Simulation summary

bare Pt(111), surface Pt atom (bonded to 9 Pt, and to In of the adsorbate; level with the adsorbate-free surface's top heavy atom; one of 3 alike) beside the adsorbed product of the step InMe3 → InMe2* + Me*, coverage 0.94 per nm²; RPBE ΔSCF on r2SCAN+rVV10 geometries (remark: its lab check passed, but had no case like this; the program warned about the relaxation's electronic state; the product may have lower forms); core-level Pt 4f7/2 binding energy (from the Fermi level, calibrated to one measured line): 70.85 eV; core-level Pt 4f7/2 binding-energy shift (relative to the substrate's own line): -0.22 eV